Si-terminated (021) surface of C49-TiSi₂ containing one Mo-on-Ti point defect at a depth of 1.3 Å, b the longest axis and a the shortest
functional: BEEF-vdW on rescaled rev-vdW-DF2 geometries
remark: the same calculation in rev-vdW-DF2 missed its lab check on pure metals; the real surface would probably be partly covered by its own adatoms
Mo-for-Ti substitution energy vs. solid molybdenum and titanium: 0.75 eV
energy of the impurity at this site relative to the same kind of site 4.5 Å deep (negative means more stable here): -0.19 eV